{"formula": "α-cristobalite SiO2(101) surface with 4.9 single silanol groups per nm²", "case": "band of the antisymmetric Si-Cl stretch of Cl bonded to Si (3 modes per cell) at the reacting site after the step O-SiMe3* + Si2Cl6 → O-Si(SiCl3)Cl2* + SiMe3Cl (earlier: SiMe3(NMe2) binds at O-H and loses NMe2 as HNMe2; SiCl3 = trichlorosilyl), 1.6 nm² cell", "xc": "r²SCAN+rVV10", "remark": "such values missed their lab check in r2SCAN+rVV10; the product may have lower forms", "ω_harm (lowest mode of the band) [1/cm]": 576, "max. harmonic freq. in the band [1/cm]": 605, "harmonic infrared absorption frequency for surface-normal polarisation [1/cm]": 601, "harmonic vibrational frequency (E ∥ surface) [1/cm]": 593}